{"formula": "Pca2₁ ZrO2:N (3.12% anion-site substitution, 1.56% of O sites vacant for charge compensation)", "case": "clamped to the polar phase's (001) plane at -2% biaxial strain, in its own lowest orientation, Zr32O61N2 cell", "xc": "r2SCAN", "remark": "not checked against measurements", "shortest pseudocubic lattice parameter [angstrom]": 4.973, "intermediate edge length of the pseudocubic cell [angstrom]": 5.176, "longest edge of the pseudocubic cell [angstrom]": 5.305}
{"formula": "reactant-side complex (gas-phase ligand exchange, WH2Cl4 + AlH3 → WH3Cl3 + AlH2Cl)", "case": "singlet", "xc": "PW6B95-D3(BJ)//ωB97X-D3(BJ)", "remark": "not checked against measurements", "ΔH(298 K) relative to separated reactants [kJ/mol]": -118.0}
{"formula": "monoclinic hafnium oxide", "sg": "P2_1/c", "case": "carbon-tungsten pair (C_O–W_Hf), charge -2, spin 1, on the O site with 4 Hf at a mean 2.20 Å, about C1 symmetry", "xc": "DD-PBE0 on HSE06 geometries", "summed spin population Σρ(C) [electrons]": 0.09, "summed spin population Σρ(Hf) [electrons]": 0.17, "summed spin population Σρ(O) [electrons]": 0.36, "summed spin population Σρ(W) [electrons]": 1.38}
{"formula": "bare (111)-oriented copper surface", "case": "N atom (in C6H18N3Sn; bonded to 2 C and Sn; one of 2 alike) of reacted Sn(NMe2)4 (split into C6H18N3Sn (on Cu) and C2H6N (on Cu)), coverage 0.67 per nm²", "xc": "RPBE ΔSCF on r2SCAN+rVV10 geometries", "remark": "its lab check passed, but had no case like this; other products may be lower", "BE(N 1s) relative to the Fermi edge with single-line experimental calibration [eV]": 397.52}
{"formula": "solid Ce(C13H32N3Si2)2(C6H16NSi) (C13H32N3Si2 has SMILES CC(C)N=C([N-]C(C)C)N([Si](C)(C)C)[Si](C)(C)C, C6H16NSi has SMILES CC(C)[N-][Si](C)(C)C)", "case": "molecular crystal, space group P21/c, 4 formula units per primitive cell", "xc": "r2SCAN-D4//rev-vdW-DF2", "remark": "the same calculation in rev-vdW-DF2 missed its lab check on differences between like compounds", "sublimation energy at 0 K without ZPE [kJ/mol]": 151.9, "sublimation enthalpy at 298 K from the static energy with a −2RT correction [kJ/mol]": 146.9, "dispersion component (D4) of the static energy of sublimation [kJ/mol]": 122.8}
{"formula": "amorphous ternary oxide containing gallium and zinc in a mole ratio of 5 to 1", "case": "O atom (bonded to 2 Ga and 1 Zn; 3.91 Å from the defect) at interstitial H (charge -1; as H on metal; nearest metals Zn at 1.7 Å, Ga at 1.7 Å, Zn at 2.8 Å, Ga at 3.1 Å and Ga at 3.1 Å)", "xc": "r2SCAN", "remark": "such values missed their lab check; a learned potential made the glass; usually not the lowest form at this charge", "¹⁷O QCC (C_Q) [MHz]": 5.77, "asymmetry parameter η of the electric field gradient tensor": 0.30}
{"formula": "bare Rh(111)", "case": "ordered monolayer of the phosphonic acid C10H6F17O3P (R-PO(OH)2 → RPO3H* + ½ H2, R = 1H,1H,2H,2H-perfluorodecyl), 2.3 molecules per nm², 1 per cell", "xc": "r2SCAN+rVV10 on rev-vdW-DF2 geometries", "remark": "not checked against measurements", "per-molecule reaction energy ΔE_r (from the uncoated surface and gaseous reactant, ΔE_r < 0 favorable) [eV]": -2.17, "bare-substrate work function [eV]": 5.24}
{"formula": "titanium disilicide (TiSi2)", "sg": "Cmcm", "case": "neutral titanium-site vacancy", "xc": "r2SCAN", "remark": "not checked against measurements", "formation energy relative to bulk Ti [eV]": 2.93}